crystal & space group & method & ΔEf [eV atom⁻¹] \\
\hline
AgZnGaTe3 & Cm & r2SCAN+rVV10 & -0.36 \\